We ran DFT (PBEsol) on NbNi [P4/mmm] and found that its atomic volume is 13.7 Å3/atom. We ran DFT (r2SCAN) on CoCu6Al7 [P2/m] (-1.5% biaxial strain in the (001) plane) and found that its atomic volume is 12.5 Å3/atom.